First-principles data

Task: estimate the r²SCAN+rVV10 result for the reaction [C6H5N]H* + Ru(EtCp)2 → [C6H5N]Ru(EtCp)* + EtCpH (Ru(EtCp)2 = bis(ethylcyclopentadienyl)ruthenium) at a full inhibitor layer of aniline (bound by aniline → C6H6N* + H*; 1.4 per nm²), less one molecule per cell, on dried amorphous SiO2, with strained, exposed Si and 1.4 free OH per nm² (1.45 nm² cell) (remark: one patch of a glass that a learned potential made; the slab has a lower form).
Answer: H–C distance of the forming or breaking bond in the activated complex 1.40 angstrom, Ru–N distance of the forming or breaking bond in the activated complex 2.28 angstrom, N–H distance of the forming or breaking bond in the activated complex 1.30 angstrom, shortest reacting Ru–C bond distance in the transition-state structure, of 5 2.16 angstrom and longest of 5 reacting Ru–C distances in the TS geometry 3.01 angstrom

Q: What does r²SCAN+rVV10 give for bis(cyclopentadienyl)dimethylhafnium adsorbed on a full inhibitor layer of bis(dimethylamino)dimethylsilane (bound by SiMe2(NMe2)2 → SiC6H17N2* + ½ H2; 1.9 per nm²) on bare Ru(0001) slab (1.57 nm² supercell) (remark: not checked against measurements)?
A: The adsorption energy for molecular (undissociated) adsorption, negative if favorable is -0.68 eV.

Q: What does optB88-vdW//r²SCAN+rVV10 give for (ethylcyclopentadienyl)(pyrrolyl)ruthenium adsorbed on a full inhibitor layer of butanethiol (bound by BuSH → C4H9S* + ½ H2; 5.6 per nm²) on pristine TiN(100) (1.78 nm² supercell) (remark: not checked against measurements; its electronic state is in doubt; the reference layer relaxed to a lower form)?
A: The adsorption energy for molecular (undissociated) adsorption, negative if favorable is -0.60 eV.

Q: What does r²SCAN+rVV10 give for HfCl4 adsorbed on a full inhibitor layer of aniline (bound by aniline + NH2* → C6H6N* + NH3; 3.8 per nm²), less one molecule per cell, on aminated monoclinic HfO2(001) with 3.8 × 10¹⁴ cm⁻² bridging NH2 and 3.8 × 10¹⁴ cm⁻² bridging OH (1.06 nm² supercell) (remark: the slab has a lower form)?
A: The closest approach of the molecule's Cl to any surface Hf atom is 2.71 angstrom, the closest approach of the molecule's Hf to any surface N atom is 2.41 angstrom, the closest approach of the molecule's Hf to any surface O atom is 2.09 angstrom, the h(Hf) of the precursor above the uppermost heavy atom of the unperturbed layer is -2.5 angstrom and the net Bader charge of the adsorbed molecule is -0.12 e.